## InGaZnO4 in a low-density amorphous state at 4.75 g/cm³, Zn atom (bonded to 4 O; 3.60 Å from the defect) at an O vacancy holding one H (charge +1; as H on metal; the missing O was bonded to 1 In and 3 Zn; nearest metals Zn at 1.9 Å, In at 1.9 Å, Zn at 2.0 Å, Zn at 3.1 Å and Zn at 3.2 Å)
LAK on r2SCAN geometries results
remark: such values missed their lab check; a learned potential made the glass
nuclear quadrupole coupling constant C_Q of ⁶⁷Zn: 39.0 MHz